Computed values

| Crystal | Space group | System | Method | Result |
|---|---|---|---|---|
| ordered W0.8Mo0.2N | Amm2 | ε_[010] = +2%, uniaxial | PBE | density of states within about 0.2 eV of the Fermi energy 0.542 states/eV per atom; E_strain 6.461 meV/atom; uniaxial stress (+ tensile, − compressive) 9.928 GPa |
| HfWTi2O8 | Pmmm | +2.4% biaxial strain in (001), no Poisson relaxation | PET-OMat-S (machine-learned potential) | E_strain 22.84 meV/atom; mean in-plane stress σ∥ (positive = tensile) 12.35 GPa |
| AlGaCO | R3m | at 10 GPa | PBEsol | a 3.200 Å; lattice parameter c 15.06 Å; calculated density 4.652 g cm⁻³; average nearest-neighbor distance ⟨dNN⟩ 1.900 Å; shortest C nearest-neighbour distance 1.889 Å; longest center-to-vertex distance in the C coordination polyhedron 1.890 Å |
| Mg2CdZnSe4 | P4/mmm | -2.25% biaxial strain in the (110) plane | r²SCAN | atomic volume 20 Å^3/atom |
| Ti3Se2O4 | C2 | (001)-plane biaxial strain: -1.5% | PBE0 | computed direct band gap 3.098 eV |
| CoNiSi4 | R-3m | (0001)-plane biaxial strain: -1% | GFN1-xTB (tight binding) | atomic volume 14 Å^3/atom |
| Hg3ZnSSe3 | R3m | - | PET-OMat-S (machine-learned potential) | VRH shear modulus G 16.80 GPa; E_VRH 44.87 GPa; single-crystal elastic constant C11 73.82 GPa; single-crystal elastic constant C12 35.00 GPa; single-crystal elastic constant C13 28.23 GPa; single-crystal elastic constant C33 79.02 GPa |
| lead(II) oxide | - | nanosheet, uniaxially strained in-plane by +3%, normal to a shortest lattice vector | MACE-MPA-0 (machine-learned potential) | E_strain 0.243 meV/atom; uniaxial stress (tension positive) 0.083 N/m |